Computed values

We ran BEEF-vdW on TiTaCN(112̄0) (R3m) (4.6 Å slab) and found that its DOS near EF (about ±0.2 eV) is 0.507 states/eV per atom.